Calculated properties

| formula | symmetry | functional | bulk modulus K [GPa] |
|---|---|---|---|
| LiHf4B6 | P-6m2 | DFT-r2SCAN | 129 |
| Y$_{11}$Sb$_5$O$_{28}$ | Pm | DFT-r2SCAN | 150 |
| FeCo$_3$Rh$_4$Si$_4$ | Pm | DFT-r2SCAN | 214 |
| BiOsO$_4$ | Cmcm | DFT-r2SCAN | 145 |